Formula, Space group, System, Theory, Work function [eV]
Rb₄Au₇Sn₂(101̄1), R3̄m, terminated by RbAu over 2 Au, r2SCAN, 2.57
Sr₂In₃Bi₃(010), Pmmm, terminated by 2 In (out of In₃Bi) over Sr₂Bi₂, r2SCAN+rVV10, 4.09